Computed values

hafnium tantalum niobium carbide (Hf3Ta4NbC8) in #10; MS1; electronic density of states near the Fermi level (within about 0.4 eV): 0.266 states/eV per atom
cesium strontium zinc sulfide (Cs2SrZn2S4) in #12, (010) surface plane, 8.1 Å thick; HISS; electron affinity (EA): 2.15 eV